DFT results

r2SCAN shifted to the HSE06 gap run on Cs2RhAgH6 [P-3m1] finished: energy at which direct absorption first reaches 1 per micrometre = 3.84 eV, computed blueshift of the absorption onset from the bandgap = 0.12 eV, energy at which direct absorption first reaches 10 per micrometre = 3.88 eV, direct absorption coefficient at 589 nm = 0.00 per μm, photovoltaic efficiency limit of a 0.5 μm film from direct optical transitions = 0.2 %
r2SCAN meta-GGA run on PtAcKO₃ [C2/m, monoclinic] finished: cell volume per atom = 17.0 Å³ per atom